DFT results

1. BiAsSTe$_{2}$ (R3m, #160): PBE+D3(BJ) density ρ 6.934 g/cm³, ⟨d$_{NN}$⟩ 2.871 Å, a 4.073 Å, unit-cell edge length c 28.57 Å, ⟨d$_{NN}$⟩ (As site, 6-fold coordination) 2.806 Å
2. SbP$_{2}$ (P2$_{1}$/m, #11): MACE-MPA-0 (machine-learned potential) (remark: doubtful: it includes the strain energy of another functional's geometry) ΔE$_{f}$ 0.23 eV per atom
3. TiTaW$_{2}$Mo$_{4}$ (R$\bar{3}$m, #166): SevenNet-0 (machine-learned potential) (remark: without LO-TO splitting) highest phonon wavenumber at q = 0 (without LO–TO splitting) 227 cm^-1
4. Sn$_{3}$Se$_{4}$Te$_{2}$ (P$\bar{3}$m1, #164): PBE+D3(BJ) ΔE$_{f}$ -0.27 eV per atom
5. GeBi2Sb2Te7 (P3m1), -1.5% biaxial strain in the (0001) plane: rev-vdW-DF2 strain component in the direction normal to (0001) 1.656 %
6. MoPI (P-6m2): optB88-vdW electronic DOS in a window of about ±0.2 eV centered on the Fermi energy 0.846 states/eV per atom, spin polarization P close to the Fermi level 55.12 %, maximum spin magnetic moment on a single atom 1.672 μB
7. rhombohedral Hg6ZnMgSeSTe6 (R3m), +0.75% biaxial strain in the (0001) plane: GGA-PBEsol V/N 31.8 Å^3/atom
8. rock-salt ZnS: GGA-PBEsol density ρ 5.113 g/cm³, ⟨d$_{NN}$⟩ 2.510 Å, a 5.021 Å, ⟨d$_{NN}$⟩ (Zn site, 6-fold coordination) 2.510 Å [measured: ZnS (β, hexagonal 6mm, P63mc): density = 4.1 g/cm³ (single crystal)]
9. Pd2Co3 (R-3m), +0.8% biaxial strain in the (001) plane: GGA-PBEsol V/N 12.4 Å^3/atom
10. ordered Hf$_{0.25}$Zr$_{0.75}$O$_{2}$ (C222, #21), biaxially strained by +3% in the (100) plane: r²SCAN (remark: doubtful) hole effective mass (harmonic mean over directions) 2.030 m0
11. quartz (SiO$_{2}$) (P3$_{2}$21, #154), biaxially strained by +0.5% in the (0001) plane: GGA-PBE conduction-band effective mass 0.77 m0 [measured: SiO2 (amorphous): electron mass = 0.5 m_e (film, tunnelling effective mass, thermally grown thin oxide, Fowler-Nordheim tunnelling)]
12. GeSnO$_{3}$ (Amm2, #38): HSE03 calculated VBM–CBM gap 1.82 eV
13. zinc-blende HfC: r²SCAN calculated smallest direct gap 0.542 eV
14. SnZr$_{5}$N$_{8}$ (R$\bar{3}$m, #166): GGA-PBE ΔE$_{f}$ -1.19 eV per atom
15. Ge5Si3 (R3m), +2.25% uniaxial strain along [0001]: GGA-PBEsol V/N 21.9 Å^3/atom
16. InGaNSb (P222$_{1}$, #17): MACE-MPA-0 (machine-learned potential) (remark: doubtful: it relaxed to a cell whose proportions differ from the given one's by over 8%; without LO-TO splitting) highest phonon wavenumber at q = 0 (without LO–TO splitting) 404 cm^-1